Computed values

[r²SCAN+rVV10 with HSE06 band edges] Cl6 Cs2 Li1 Sc1 (R-3m, No. 166), point defect O_Cl, Wyck. 18h, x/a = 0.16, y/b = 0.84, z/c = 0.04: PL FWHM (300 K, electron capture, initial charge 0) = 0.71 eV
[r²SCAN+rVV10 with HSE06 band edges] ilmenite-type TiSnO₃ (R-3, No. 148), point defect Snᵢ (remark: further charges may be stable): PL band width W(300 K) for hole capture by the +1 state = 0.55 eV
[r²SCAN with HSE06 band edges] Ag2TiF6 (P42/mnm), Nb on Ti's site (remark: further charges may be stable): PL band width W(300 K) for hole capture by the 0 state = 0.61 eV
[r²SCAN with HSE06 band edges] As1 Ir1 Sb1 (P2₁/c, No. 14), point defect V_Ir (remark: further charges may be stable): PL FWHM (300 K, electron capture, initial charge 0) = 0.19 eV
[r²SCAN with HSE06 band edges] Br1 O4 Y3 (Cmcm, No. 63), point defect Brᵢ: PL FWHM (300 K, electron capture, initial charge 0) = 0.65 eV
[r²SCAN with HSE06 band edges] Be1 Cd1 S2 (I-42d, No. 122), point defect V_S: PL FWHM (300 K, electron capture, initial charge +2) = 0.58 eV
[r²SCAN+rVV10 with HSE06 band edges] C₄H₄CaO₆ (C2/c, No. 15), point defect V_H, site (0.23, 0.22, 0.89), multiplicity 8, Wyckoff letter f: PL band width W(300 K) for hole capture by the -1 state = 0.92 eV
[HSE] cubic Y₂O₃, point defect B_Y, site at 0 0 0, multiplicity 8, Wyckoff letter a: PL FWHM (300 K, electron capture, initial charge +1) = 0.69 eV
[r²SCAN with HSE06 band edges] Mg2 P2 Zn1 (P3m1, No. 156), point defect Zn_P, site at 0 0 0.61, multiplicity 1, Wyckoff letter a (remark: further charges may be stable): PL FWHM (300 K, electron capture, initial charge +1) = 0.34 eV
[HSE] YAG (Y3Al5O12) (Ia-3d), Ti on Al's site, site 16a at 0 0 0: PL band width W(300 K) for hole capture by the 0 state = 0.75 eV
[HSE] Hf3ZrO8 (I-42m), Nb on Hf's site, site 2a at 0 0 0: PL band width W(300 K) for hole capture by the 0 state = 0.70 eV
[r²SCAN with HSE06 band edges] monoclinic HfO₂, point defect Gd_Hf: PL FWHM (300 K, electron capture, initial charge 0) = 0.62 eV
[r²SCAN with HSE06 band edges] roterbärite (BiCuPdSe₃), point defect V_Pd: PL band width W(300 K) for hole capture by the +1 state = 0.18 eV
[r²SCAN with HSE06 band edges] A-La₂O₃, point defect V_O, Wyckoff position 2d (1/3, 2/3, 0.65) (remark: further charges may be stable): PL band width W(300 K) for hole capture by the +1 state = 0.59 eV
[r²SCAN with HSE06 band edges] F6 Sn1 Sr1 (Fm-3m, No. 225), point defect Al_Sn (remark: further charges may be stable): PL FWHM (300 K, electron capture, initial charge 0) = 1.02 eV
[r²SCAN with HSE06 band edges] Li5 O6 Re1 (C2/m, No. 12), point defect Mo_Re: PL FWHM (300 K, electron capture, initial charge 0) = 0.75 eV